First-principles data

F8HgK3Na3 [R-3m, rhombohedral] / r2SCAN / formation energy per atom -2.65 eV atom⁻¹
Au2CaGa2Sr [P-3m1, trigonal] / r2SCAN / density of states at the Fermi level with spin-orbit coupling 0.51 per eV per atom
Hf4PdPt3 [Pm, monoclinic] / r2SCAN / elastic constant C46 -3.7 GPa
Ba2Bi2O5 [P21/c, monoclinic] / r2SCAN / G-modulus 25.0 GPa / E 64.1 GPa / Poisson's coefficient ν 0.28 / mass per unit volume 7.56 g/cc / bulk modulus B 43.3 GPa / A^U 1.6
Nb3NiAl2N [Fd-3m] / r2SCAN / intensity reflection coefficient at 450 nm 49 % / intensity reflection coefficient at 550 nm 50 % / intensity reflection coefficient at 633 nm 54 % / intensity reflection coefficient at 650 nm 54 %
Al2Ni2Y [P4/nmm, tetragonal] / r2SCAN / bulk modulus 115 GPa
Y2AgAu3 [P-3m1] / r2SCAN / formation energy per atom -0.73 eV atom⁻¹
K3Tb2ErO6 [C2/m] / r2SCAN (remark: 4f levels left out) / calculated energy band gap 4.47 eV